Simulation summary

Si (elemental silicon), Mnᵢ, charge +2, spin 5/2, about Td symmetry, nucleus: Mn with 10 Si at 2.48 to 2.77 Å, part of the defect and with the most spin; DFT-HSE06 (remark: not checked against measurements); ⁵⁵Mn quadrupole coupling constant CQ: 0.00 MHz
baddeleyite-type hafnium(IV) oxide, Mn_Hf, charge -2, spin 5/2, about C1 symmetry, nucleus: Mn with 7 O at 2.09 to 2.44 Å, part of the defect and with the most spin; DD-PBE0 on HSE06 geometries (remark: not checked against measurements); ⁵⁵Mn quadrupole coupling constant CQ: 16.9 MHz
β-Ga2O3 [C2/m], Mn on Ga's site, charge +1, spin 3/2, on the Ga site with 6 O at a mean 2.00 Å, about Cs symmetry, nucleus: Mn with 6 O at 1.87 to 1.97 Å, part of the defect and with the most spin; DD-PBE0 on HSE06 geometries (remark: not checked against measurements); ⁵⁵Mn quadrupole coupling constant CQ: 8.88 MHz
bixbyite diindium trioxide, Mn_In, charge +1, spin 3/2, on the In site with 6 O at a mean 2.18 Å, about S6 symmetry, nucleus: Mn with 6 O at 1.96 Å, part of the defect and with the most spin; r2SCAN on HSE06 geometries (remark: not checked against measurements); ⁵⁵Mn quadrupole coupling constant CQ: 12.1 MHz